Calculations on BiCr2WO8 in Cmmm with r²SCAN+U yield a density of states at the Fermi energy of 0.091 per eV per atom. Calculations on YV6Sn6 in P6/mmm with DFT (r2SCAN) yield a density of states at the Fermi energy of 0.31 per eV per atom.